Calculated properties

Q: What does B2GP-PLYP-D3(BJ)//ωB97X-D3(BJ) give for the gas-phase dissociative electron attachment e⁻ + GaMe2(iBu) → GaMe(iBu) + CH3⁻ (remark: not checked against measurements)?
A: The thermodynamic energy threshold E$_{thr}$ at 0 K is 3.22 eV.

Q: What does B2GP-PLYP-D3(BJ)//ωB97X-D3(BJ) give for the gas-phase dissociative ionization e⁻ + HfEtCl3 → HfCl3 + C2H5⁺ + 2 e⁻ (remark: not checked against measurements)?
A: The thermodynamic energy threshold E$_{thr}$ at 0 K is 11.28 eV.

Q: What does B2GP-PLYP-D3(BJ)//ωB97X-D3(BJ) give for the dissociation of gas-phase AgCl(PH$_{3}$) on electron capture into neutral Cl and a loose fragment complex of overall formula Ag(PH$_{3}$)⁻ (remark: not checked against measurements)?
A: The thermodynamic energy threshold E$_{thr}$ at 0 K is 3.20 eV.

Task: estimate the ωB97M-V//ωB97X-D3(BJ) result for the gas-phase ion-pair formation e⁻ + SiHBr → SiH⁺ + Br⁻ + e⁻ (remark: not checked against measurements).
Answer: thermodynamic energy threshold E$_{thr}$ at 0 K 8.25 eV

Task: estimate the CCSD(T)//ωB97X-D3(BJ) result for the gas-phase ion-pair formation e⁻ + BEtCl → BEt⁺ (rearranged) + Cl⁻ + e⁻ (remark: not checked against measurements).
Answer: thermodynamic energy threshold E$_{thr}$ at 0 K 9.10 eV

Task: estimate the ωB97M-V//ωB97X-D3(BJ) result for dissociative electron ionisation of an isolated AlCl(AsH3) molecule into Al(AsH3)⁺, atomic chlorine and 2 outgoing electrons (remark: not checked against measurements).
Answer: thermodynamic energy threshold E$_{thr}$ at 0 K 10.40 eV

Q: What does r2SCAN-D4//ωB97X-D3(BJ) give for the gas-phase ion-pair formation e⁻ + Ru(Me-amd)2(CO)2 → Ru(Me-amd)(CO)2⁺ + Me-amd⁻ + e⁻ (Me-amd: N,N'-dimethylacetamidinato) (remark: not checked against measurements; a ground state's spin is unsure)?
A: The thermodynamic energy threshold E$_{thr}$ at 0 K is 8.49 eV.

Task: estimate the ωB97M-V//ωB97X-D3(BJ) result for the gas-phase ion-pair formation e⁻ + In(SH)2 → In(SH)⁺ + SH⁻ + e⁻ (remark: not checked against measurements).
Answer: thermodynamic energy threshold E$_{thr}$ at 0 K 7.66 eV

Q: What does PBE0-D3(BJ)//ωB97X-D3(BJ) give for the gas-phase dissociative electron attachment e⁻ + Rh(MeCp)(C2H4) → Rh(C2H4) + MeCp⁻ (remark: not checked against measurements)?
A: The thermodynamic energy threshold E$_{thr}$ at 0 K is 1.59 eV.

Task: estimate the PBE0-D3(BJ)//ωB97X-D3(BJ) result for the process SiFBr(g) + e⁻ → SiBr(g) + F⁺(g) + 2e⁻ (remark: not checked against measurements).
Answer: thermodynamic energy threshold E$_{thr}$ at 0 K 23.48 eV

Task: estimate the r2SCAN-D4//ωB97X-D3(BJ) result for the gas-phase dissociative ionization e⁻ + Ir(acac)(CO)2 → Ir(CO)2⁺ + acac + 2 e⁻ (acac: acetylacetonato) (remark: not checked against measurements; a ground state's spin is unsure).
Answer: thermodynamic energy threshold E$_{thr}$ at 0 K 13.20 eV

Q: What does B2GP-PLYP-D3(BJ)//ωB97X-D3(BJ) give for the gas-phase dissociative electron attachment e⁻ + Mo(iPrCp)2H2 → Mo(iPrCp)H2⁻ + iPrCp (remark: not checked against measurements; the double hybrid and the other functionals disagree; a ground state's spin is unsure)?
A: The thermodynamic energy threshold E$_{thr}$ at 0 K is 4.53 eV.